Calculations on NO* → N* + O* on Al-terminated Ni$_2$Al$_3$(10$\bar{1}$1) with RPBE//rev-vdW-DF2 (remark: not checked against measurements) yield a reaction energy E$_{rxn}$, non-interacting separate adsorbates of -3.43 eV.
Calculations on the reaction Hf(HN(CH3)2)(N(CH3)2)2(NH2)(Cp)* → Hf(N(CH3)2)2(NH2)(Cp)* + HN(CH3)2* on Hf/N-terminated HfN(100) with optB88-vdW//rev-vdW-DF2 (remark: this method puts whole depositions too far uphill) yield a reaction energy E$_{rxn}$, non-interacting separate adsorbates of -0.90 eV.
Calculations on the reaction AlH(CH3)2* → Al(CH3)2* + H* on Al-terminated γ-TiAl(110) precovered with 3.7 CH3CH(CH3)O per nm² (slab area 1.37 × 10⁻¹⁴ cm² per cell) with optB88-vdW//rev-vdW-DF2 (remark: this method puts whole depositions too far uphill; an adsorbed state may be short-lived; the layer rearranges into a higher form than its reference, and a lower one may exist; the search may have missed a lower arrangement of the layer) yield a reaction energy E$_{rxn}$, non-interacting separate adsorbates of -0.82 eV.
With r²SCAN+rVV10//rev-vdW-DF2, we obtain for the splitting of surface-bound SiH$_3$CH$_3$ into surface-bound SiH$_2$CH$_3$ and one hydrogen adatom on the silicon/titanium-terminated (131) face of C54 TiSi$_2$ (a-axis shortest, c-axis longest) (remark: not checked against measurements) a reaction energy E$_{rxn}$, non-interacting separate adsorbates of -0.67 eV.
Calculations on the reaction Zn-O + H2 → Zn-H + H-O of one molecule with one Zn-O bond in a-InGaZnO$_4$ (for one 2.06 Å bond taken as typical, with O (coordinated to 2 Zn and 2 In, at 84°, 115° and 138° to the bond) displaced from the attacked Zn (5-fold coordinated by O)) with rev-vdW-DF2 on r²SCAN+rVV10 geometries (remark: the same calculation in r2SCAN+rVV10 missed its lab check on reaction energies; a learned potential made the glass; other bonds change too; the search is unsure in glasses with a metal; reducing the cations instead may be far more favourable) yield a product-state energy with the free molecule plus empty glass as the zero of energy (negative = more stable) of 1.28 eV.
With rev-vdW-DF2, we obtain for cyclo[C(CH$_3$)(SiH$_2$)CHCHCHCH]* → (MeCp)* + SiH$_2$* on the Si-terminated ZrSi$_2$(021) surface (axes c < a < b) (remark: not checked against measurements) a reaction energy E$_{rxn}$, non-interacting separate adsorbates of -0.42 eV.
Calculations on C–F bond scission in CF* to give C* and F* on Ru(0001) at a precoverage of 3.9 O/nm² (slab area 1.02 × 10⁻¹⁴ cm² per cell) with RPBE//rev-vdW-DF2 (remark: not checked against measurements) yield a reaction energy E$_{rxn}$, non-interacting separate adsorbates of 0.00 eV.
Calculations on the reaction Ge-H* + Ti(NMe2)4 → Ge-Ti(NMe2)3* + HNMe2 (ligand exchange on a hydrogen-ended surface) on Ge(111) with one H atom bonded to every first-layer Ge atom (slab model with a 1.25 nm² lateral cell) with rev-vdW-DF2//r²SCAN+rVV10 (remark: not checked against measurements) yield a reaction energy after desorption of the gaseous product, relative to the separated reactants of -0.34 eV.
Calculations on the ligand transfer F* + AlCl(CH3)2 → CH3* + AlFCl(CH3), which hands CH3 to a top Al atom (originally bonded to 3 O and 3 F; already with 1 CH3 in place of as many F) on fluorinated α-Al2O3(0001), with 15.3 F per nm² (1.37 nm² cell) with r²SCAN+rVV10 (remark: not checked against measurements; a surface atom is also pulled from its site; other bonds change too; the product has a lower form) yield a ΔE$_r$ from isolated reactants to desorbed products of 1.90 eV and a desorption energy of the volatile product of 1.44 eV.
With optB88-vdW//rev-vdW-DF2, we obtain for Cp(ads) → cyclo[CCHCHCHCH](ads) + H(ads) on Ti$_5$Si$_3$(0001) (Si/Ti termination) (remark: not checked against measurements; the program warned about an electronic state) a reaction energy E$_{rxn}$, non-interacting separate adsorbates of -0.83 eV.
Calculations on the reaction Bi (adatom) + Si (top layer) → Bi (top layer) + Si (adatom) (an adatom's exchange into the top layer) on clean strained-Si (001) surface (2×1, −1.5% in-plane strain) (slab model with a 2.29 nm² lateral cell) with RPBE//r²SCAN+rVV10 (remark: not checked against measurements) yield an energy change of the reaction of 0.08 eV.
With r²SCAN on r²SCAN+rVV10 geometries, we obtain for the reaction Si-O + NH3 → Si-NH2 + H-O of one molecule with one Si-O bond in B-doped silica glass with B/Si = 4/15 (simulated as Si$_{30}$B$_8$O$_{72}$) (average of 3 typical bonds) (remark: the same calculation in r2SCAN+rVV10 missed its lab check on reaction energies; the glass is a bond-switching model) a product-state energy with the free molecule plus empty glass as the zero of energy (negative = more stable) of 1.15 eV.
With optB88-vdW//rev-vdW-DF2, we obtain for the surface reaction cyclo[CCHCHCHCHCH]* → CHCHCHCHCHC* over the Al/Ru-terminated (110) plane of RuAl (remark: not checked against measurements) a reaction energy E$_{rxn}$, non-interacting separate adsorbates of -0.02 eV.
With rev-vdW-DF2, we obtain for the reaction CH2CNCCH* → CHCN* + CH2C* on Co/Si-terminated CoSi2(110) (remark: not checked against measurements) a reaction energy E$_{rxn}$, non-interacting separate adsorbates of 0.34 eV.
Calculations on the reaction SiCl* → Cl* + Si* on Si-terminated NbSi2(10-12) precovered with 3.9 N per nm² (1.53 nm² cell) with optB88-vdW//rev-vdW-DF2 (remark: not checked against measurements; the surface itself rearranges; the layer rearranges into a lower form than its reference; the layer has a lower arrangement that the search missed; the search may have missed a lower arrangement of the layer) yield a reaction energy E$_{rxn}$, non-interacting separate adsorbates of 0.01 eV.
Calculations on the reaction Al(N(CH3)2)(Me-amd)* → Al(Me-amd)* + N(CH3)2* on Al-terminated NiAl(100) (Me-amd: N,N'-dimethylacetamidinate) with r²SCAN+rVV10//rev-vdW-DF2 (remark: this method puts whole depositions too far uphill) yield a reaction energy E$_{rxn}$, non-interacting separate adsorbates of -0.14 eV.
With RPBE//rev-vdW-DF2, we obtain for SiH$_2$I$_2$* dissociation to SiHI$_2$* + H* on the (110) face of Si-terminated Mo$_3$Si carrying 3.7 N(CH$_3$)$_2$ per nm² (slab area 1.35 × 10⁻¹⁴ cm² per cell) (remark: not checked against measurements; the layer rearranges into a higher form than its reference, and a lower one may exist; the search may have missed a lower arrangement of the layer) a reaction energy E$_{rxn}$, non-interacting separate adsorbates of -0.02 eV.
With optB88-vdW//rev-vdW-DF2, we obtain for the reaction HCHO* → HCO* + H* on Mo(110) precovered with 8.9 Cl per nm² (1.12 nm² cell) (remark: not checked against measurements; the layer rearranges into a higher form than its reference, and a lower one may exist) a reaction energy E$_{rxn}$, non-interacting separate adsorbates of -0.02 eV.
With RPBE//rev-vdW-DF2, we obtain for H$_2$* → 2 H* on aluminum/rhodium-terminated RhAl(110) precovered with 3.0 N(CH$_3$)$_2$* per square nanometre (slab area 1.01 × 10⁻¹⁴ cm² per cell) (remark: not checked against measurements; it may split as it lands) a reaction energy E$_{rxn}$, non-interacting separate adsorbates of -0.56 eV.
Calculations on the reaction CH3CN* → CH2CN* + H* on Al/Co-terminated CoAl(110) precovered with 14.3 Al per nm² (0.91 nm² cell) with r²SCAN+rVV10//rev-vdW-DF2 (remark: not checked against measurements; the slab's lower magnetic state isn't used) yield a reaction energy E$_{rxn}$, non-interacting separate adsorbates of -0.31 eV.
Calculations on the reaction Cu(hfac)(vtms)* → Cu(vtms)* + hfac* on Al/Cu-terminated θ-CuAl2(101) (hfac: hexafluoroacetylacetonate, vtms: vinyltrimethylsilane, SiC5H12) with rev-vdW-DF2 (remark: this method puts whole depositions too far uphill; the surface itself rearranges) yield a reaction energy E$_{rxn}$, non-interacting separate adsorbates of -0.94 eV.
With optB88-vdW//rev-vdW-DF2, we obtain for the reaction PH3* → PH2* + H* on Rh(100) (remark: not checked against measurements) a reaction energy E$_{rxn}$, non-interacting separate adsorbates of -0.82 eV.
Calculations on the reaction As-As + HCl → As-Cl + H-As of one molecule with one As-As bond in amorphous As2Se3 (mean over 3 typical bonds) with rev-vdW-DF2 on r²SCAN+rVV10 geometries (remark: the same calculation in r2SCAN+rVV10 missed its lab check on reaction energies; a learned potential made the glass; many such bonds gave no path; at some sites the attacked bond doesn't fully break) yield a product-state energy with the free molecule plus empty glass as the zero of energy (negative = more stable) of 0.22 eV.
Calculations on the reaction Zr(NMe2)4 → Zr(NMe2)3* + NMe2* (dissociative adsorption) on adsorbate-free monoclinic HfO$_2$($\bar{1}$11) (slab model with a 1.31 nm² lateral cell) with rev-vdW-DF2//r²SCAN+rVV10 (remark: not checked against measurements; other bonds change too) yield an overall reaction energy, from the separated reactants to the product of -2.60 eV.